Crystal, System, Functional, Remark, Work function Φ [eV]
HfTiSe6, nanosheet, GGA-PBEsol, doubtful, 5.15
NbW2S6, nanosheet, GGA-PBE, -, 5.77
NbMoSe2Te2, "sheet, +3% biaxial strain in its plane", GGA-PBE, doubtful, 4.94
VSn2S6, nanosheet, revPBE, -, 5.93
PdTaNbS6, nanosheet, SCAN, -, 5.73
TaSSe, nanosheet, r²SCAN, doubtful, 5.85
gallium antimonide (GaSb), nanosheet, GGA-PBEsol, -, 4.28
CuO, sheet, DFT-LDA, -, 5.57
NaGaSeTe, nanosheet, revPBE, doubtful, 4.53
SnSeTe, "nanosheet, on the lattice of MoSeTe", RPBE, doubtful, 5.76
nickel monoxide (NiO), "nanosheet, on the lattice of SnO", DFT-LDA, doubtful, 5.37
SnWS4, nanosheet, GGA-PBEsol, -, 5.92
HfSnS2Se2, "nanosheet, +2% uniaxial strain in its plane, at right angles to a shortest lattice vector", GGA-PBEsol, doubtful, 5.91
MoReSe4, "nanosheet, on the lattice of MoReS4", RPBE, -, 4.14
Nb2S3Se, nanosheet, WC, doubtful, 6.12
Re2Se3S, sheet, MS2, doubtful, 4.54
Zr2Se3Te, "sheet, on the lattice of Mo2Se3Te", GGA-PBE, doubtful, 4.81
Mo4SSeTe6, "nanosheet, +3% biaxial strain in its plane", vdW-DF-cx, doubtful, 4.97
ZrSnSSe3, nanosheet, HSE03, "doubtful: the run may have ended in a false, metastable or unconverged electronic or spin state", 6.32
VSnS2Se2, nanosheet, r2SCAN+rVV10, -, 6.05
HfSnSe2Te2, nanosheet, r²SCAN, doubtful, 5.62
CoClI, nanosheet, GGA-PBE, doubtful, 5.68
ZrTiSe4, nanosheet, r²SCAN, -, 5.43
PdNb2S4Se2, nanosheet, DFT-LDA, -, 5.89